DFT results

hybrid DFT (HSE06) gives a (001) slab of briartite (Cu2FeGeS4) (terminated by half a plane of Cu over 2 S, from the bulk band edges) an EA of 3.56 eV.

hybrid DFT (HSE06) gives BaAuSeF(201) [Cmme] (terminated by Ba over Se, from the bulk band edges) an EA of 1.73 eV.

DFT (r2SCAN) gives CuZn2AlS4(101) [I-42m] (terminated by half a plane of Cu over S, from the bulk band edges) an EA of 3.47 eV.

DFT (r2SCAN) predicts that SiP2O7(10-10) [P6_3/m] (terminated by 2 O (out of P2O3) over P2O (out of P2O3) and 2 O, from the bulk band edges) has an EA of 4.87 eV.

hybrid DFT (HSE06) predicts that BaIn2Te2S2(001) [Cccm] (terminated by half a plane of Ba over Te, from the bulk band edges) has an EA of 2.30 eV.

DFT (r2SCAN) predicts that BaSb2O6(10-11) [P-31m] (terminated by 2 O over Sb, from the bulk band edges) has an EA of 3.93 eV.

DFT (r2SCAN) predicts that La4Zr3O12(010) [P-1] (terminated by O over ZrO, from the bulk band edges) has an EA of 1.96 eV.

r²SCAN+U gives Cu2NiO3(001) [Pmmn] (terminated by Ni over O and 2 Cu, from the bulk band edges) an EA of 2.97 eV.

DFT (r2SCAN) gives the (110) surface of AgCuInF6 [C2/c] (ending in CuF2 (out of CuInF3) over F, InF (out of CuInF3) and Ag2F4, from the bulk band edges) an EA of 5.06 eV.

hybrid DFT (HSE06) gives CdZnTe2(11-20) [R3m] (terminated by CdZnTe2 over CdZnTe2, from the bulk band edges) an EA of 3.88 eV.

hybrid DFT (HSE06) gives SrCr2(P2O7)2(001) [P-1] (terminated by half a plane of SrCr over O, from the bulk band edges) an EA of 1.00 eV.

hybrid DFT (HSE06) predicts that the (101) surface of La(H2PO2)3 [P-1] (ending in H (out of H2O) over PO, H, H, H, HO (out of H2O) and PO, from the bulk band edges) has an EA of 0.32 eV.

hybrid DFT (HSE06) gives CsAgO(001) [I4/mmm] (terminated by CsAgO over CsAgO, from the bulk band edges) an EA of 1.70 eV.

hybrid DFT (HSE06) predicts that Ba4HfAs4(110) [P4_2/nmc] (terminated by 2 Ba over 2 As, from the bulk band edges) has an EA of 1.91 eV.

r²SCAN+rVV10 gives the (110) surface of Rb2TeSe2 [Cmc21] (ending in Rb over Se and Te, from the bulk band edges) an EA of 3.06 eV.

hybrid DFT (HSE06) predicts that SnSiS3(110) [P2_1/c] (terminated by Sn over 3 S, from the bulk band edges) has an EA of 3.54 eV.

r²SCAN+rVV10 predicts that In4AsP3(100) [P-43m] (terminated by half a plane of P over 2 In, from the bulk band edges) has an EA of 4.58 eV.

r²SCAN+U predicts that WOF3(001) [P2_12_12_1] (terminated by half a plane of F over W, from the bulk band edges) has an EA of 6.03 eV.

hybrid DFT (HSE06) gives ScPSe2S2(011) [P-1] (terminated by Se over S, P and Sc, from the bulk band edges) an EA of 4.67 eV.

hybrid DFT (HSE06) gives α-WO3(001) [P4/ncc] (terminated by half a plane of O over W, 4 O, W and 2 O, from the bulk band edges) an EA of 6.68 eV. As measured, WO3 (P21/c) has an electron affinity of 6.4 eV.

hybrid DFT (HSE06) gives the (100) surface of Cu2(AsO4)Cl [P21/m] (ending in half a plane of Cu over Cl, from the bulk band edges) an EA of 4.70 eV.

DFT (r2SCAN) predicts that double perovskite La2ZnIrO6(001) (terminated by 2 O over ZnIr, from the bulk band edges) has an EA of 4.61 eV.

hybrid DFT (HSE06) gives the (001) surface of C12H12Cl4Cu2N6 [C2/c] (ending in H over CH, H (out of CuH), C (out of C2H), C, Cl, N, C (out of CCl), CH (out of C2H), Cu (out of CuH), C and NH2Cl, from the bulk band edges) an EA of 3.03 eV.

hybrid DFT (HSE06) gives C6H8CdI2N4(201) [C2/c] (terminated by H over H (out of NH), C, C, half a plane of I, C, N (out of NH), H and N, from the bulk band edges) an EA of 1.50 eV.